At the r²SCAN+rVV10 level, the reaction MoCl5 → MoCl4* + Cl* on aminated monoclinic HfO2(001) with 3.8 × 10¹⁴ cm⁻² bridging NH2 and 3.8 × 10¹⁴ cm⁻² bridging OH (cell footprint 1.06 nm²) (remark: an unconfirmed saddle; the saddle may be that of another motion; the slab has a lower form) shows a Mo-O distance at the transition state (a bond that the reaction forms) of 1.87 Å, a Cl-Hf distance at the transition state (a bond that the reaction forms) of 2.52 Å, a Mo-Cl distance at the transition state (a bond that the reaction breaks) of 3.50 Å and a lower bound on the transition state's imaginary frequency of 55 cm-1.